formula; symmetry; theory; average volume per atom [Å3/atom]
GaAl3Cu2Pt8La2; Pm; DFT (PBEsol); 17.0